{"compound": "Si-terminated bare CoSi2(111) surface (outermost trilayer Si-Co-Si)", "system": "F atom (bonded to Si of the surface; one of 3 alike) of reacted NF3 (split into N (on Co and Si) and 3 × F (on Si)), surface coverage 0.91 nm⁻²", "method": "r2SCAN ΔSCF on r2SCAN+rVV10 geometries", "remark": "not checked against measurements; other products may be lower", "ΔBE(F 1s) vs. F bonded to N in NF3(g) (adsorbate-free surface work function Φ added) [eV]": -4.69, "initial-state F 1s chemical shift referenced to N-bonded F in the free NF3 molecule, after adding the surface's pre-adsorption work function [eV]": -1.94, "final-state term of ΔBE(F 1s) vs. F bonded to N in gas-phase NF3, after adding the work function Φ of the adsorbate-free surface [eV]": -2.75}
{"compound": "WSi2", "space_group": "I4/mmm", "system": "B migration by the interstitial mechanism, in the fastest direction, along [001], under 1 bar each of B2H6 and H2, as if the solution stayed dilute and no compound formed", "method": "RPBE + harmonic transition-state theory on rescaled r2SCAN geometries and vibrations", "remark": "not checked against measurements", "log10 P (permeability in atoms/m/s, T = 100 °C)": -30.1, "log10 P (permeability in atoms/m/s, T = 400 °C)": -4.3, "log10 P (permeability in atoms/m/s, T = 800 °C)": 7.8}